Simulation summary

formula	space group	functional	mean Bader basin volume V_Bader of Sc [Å³]	mean Bader basin volume V_Bader of Al [Å³]	mean Bader basin volume V_Bader of Sn [Å³]
tetragonal SnAl2Sc5	I4/mcm	r2SCAN meta-GGA	14.5	31.7	40.1